Simulation summary

| formula | space group | case | theory | result |
|---|---|---|---|---|
| infinite-layer SrCuO2 | - | +1.5% [001] uniaxial strain, lateral dimensions fixed | HISS | density of states within about 0.2 eV of the Fermi level 0.134 states/eV per atom; energy relative to the unstrained cell 1.741 meV/atom; uniaxial stress, positive in tension 2.778 GPa |
| ScAs | P63/mmc | on the lattice of ScSb | OFR2 | density of states within about 0.2 eV of the Fermi level 0.149 states/eV per atom |